Calculated properties

Crystal; Space group; Functional; D_calc [g/cm3]; Energy above the convex hull of competing phases [meV/atom]; Atomisation energy per atom [eV/atom]
Sr₂WO₅; Pna2₁, no. 33; DFT-r2SCAN; 6.63; 4; 6.18